We ran r2SCAN+rVV10 on P4/nmm ZrSiSe(001) on P42/mnm MoO2(100), fit 2 and found that its work of separation is 0.281 J m-2, its closest atomic contact across the interface is 2.90 Å and its ΔΦ (ZrSiSe relative to MoO₂) is -1.37 eV.
We ran r2SCAN+rVV10 on Nb₂Se(001) [C2/m] on a RuSb₂(101) [Pnnm] substrate (remark: this method failed a lab check: work of separation) and found that its work of separation is 1.36 J m-2.
When AlInAs₂(001) [P4̄m2] [zincblende (100)] on a MgO(100) [Fm3̄m] substrate is calculated with r2SCAN+rVV10, the work of separation is 0.658 J m-2, the closest atomic contact across the interface is 2.29 Å and the interface dipole (ID) is 1.35 eV.
When BiGaO₃(001) [Pcca] on an AlAs(110) [F4̄3m] substrate is calculated with r2SCAN+rVV10, the work of separation is 1.44 J m-2, the closest atomic contact across the interface is 1.78 Å and the interface dipole (ID) is -0.542 eV.
We ran r2SCAN+rVV10 on Pt(110) [Fm3̄m] on a Mo₃Ga(110) [Pm3̄n] substrate and found that its work of separation is 6.28 J m-2, its closest atomic contact across the interface is 2.56 Å and its ΔΦ (Pt relative to Mo₃Ga) is 1.43 eV.
When Ti₉Se₂(010) [Pbam] on an YB₂(101̄1) [P6/mmm] substrate is calculated with r2SCAN+rVV10, the work of separation is 2.49 J m-2, the closest atomic contact across the interface is 2.32 Å and the ΔΦ (Ti₉Se₂ relative to YB₂) is 0.680 eV.
When Ti₂O(0001) [P3̄m1] on a TiGe₂(010) [Fddd] substrate is calculated with r2SCAN+rVV10, the work of separation is 3.79 J m-2, the closest atomic contact across the interface is 2.55 Å and the ΔΦ (Ti₂O relative to TiGe₂) is 0.0809 eV.
When TiN(100) [Fm3̄m] on a RuP₂(101) [Pnnm] substrate is calculated with r2SCAN+rVV10 (remark: this method failed a lab check: work of separation), the work of separation is 1.89 J m-2.
When In(101) on La2SiO5(−101) (X1 oxyorthosilicate structure) is calculated with r2SCAN+rVV10 (remark: this method failed a lab check: a work of adhesion's change between two substrates), the work of separation is 0.540 J m-2, the work of adhesion (limited to the metal's work of cohesion) is 0.544 J m-2 and the Young–Dupré contact angle is 86.9 °.
We ran r2SCAN+rVV10 on Cs₂TeBr₆(100) [Fm3̄m] on a Co₃O₄(100) [Fd3̄m] substrate and found that its work of separation is 0.623 J m-2, its closest atomic contact across the interface is 2.34 Å and its interface dipole (ID) is -1.77 eV.
When YSi₂(103) [I4₁/amd] on a CaMg₂Sb₂(0001) [P3̄m1] substrate is calculated with r2SCAN+rVV10 (remark: this method failed a lab check: work of separation), the work of separation is 0.762 J m-2.
When Fm-3m ScN(100) on F-43m AlSb(100) is calculated with r2SCAN+rVV10, the work of separation is 1.18 J m-2, the closest atomic contact across the interface is 1.87 Å and the interface dipole (ID) is -2.00 eV.
We ran r2SCAN+rVV10 on AlWO₄(201̄) [C2/m] on a ZnSe(110) [F4̄3m] substrate and found that its work of separation is 0.289 J m-2, its closest atomic contact across the interface is 2.10 Å and its interface dipole (ID) is -0.128 eV.
When TaN-terminated TaN(101̄1) (tungsten carbide type) covered by Mo(110) is calculated with r2SCAN+rVV10, the work of separation is 4.46 J m-2, the work of adhesion (limited to the metal's work of cohesion) is 4.46 J m-2, the Young–Dupré contact angle is 71.1 ° and the metal–substrate distance is 2.02 Å.
When LiCl(100) [Fm3̄m] on a BaSrTi₂O₆(110) [I4mm] [perovskite (100)] substrate is calculated with r2SCAN+rVV10, the work of separation is 0.578 J m-2, the closest atomic contact across the interface is 1.93 Å and the interface dipole (ID) is 0.114 eV.
We ran r2SCAN+rVV10 on Nb₅N₆(0001) [P6₃/mcm] on a Ru(0001) [P6₃/mmc] substrate and found that its work of separation is 2.69 J m-2, its closest atomic contact across the interface is 2.48 Å and its ΔΦ (Nb₅N₆ relative to Ru) is -1.72 eV.
We ran r2SCAN+rVV10 on TiO₂(100) (rutile type) covered by Co(0001) (remark: this method failed a lab check: a work of adhesion's change between two substrates) and found that its work of separation is 1.11 J m-2, its work of adhesion (limited to the metal's work of cohesion) is 1.11 J m-2 and its Young–Dupré contact angle is 124 °.
We ran r2SCAN+rVV10 on ZrO2-terminated cubic perovskite-structured BaZrO₃(001) covered by Au(001) (remark: this method failed a lab check: a work of adhesion's change between two substrates) and found that its work of separation is 0.990 J m-2, its work of adhesion (limited to the metal's work of cohesion) is 0.990 J m-2 and its Young–Dupré contact angle is 107 °.
We ran r2SCAN+rVV10 on Fm-3m NiSi2(111) on R-3m RbTmS2(10-14), fit 2 (remark: this method failed a lab check: work of separation) and found that its work of separation is 0.621 J m-2.
When Sn(100) [I4₁/amd] on a LaCuO₃(011̄2) [R3̄c] substrate is calculated with r2SCAN+rVV10, the work of separation is 3.11 J m-2, the closest atomic contact across the interface is 2.03 Å and the ΔΦ (Sn relative to LaCuO₃) is -2.36 eV.
When Ba₃MgNb₂O₉(112̄0) [P3̄m1] on a GaAs(110) [F4̄3m] substrate is calculated with r2SCAN+rVV10, the work of separation is 0.953 J m-2, the closest atomic contact across the interface is 1.95 Å and the interface dipole (ID) is -1.55 eV.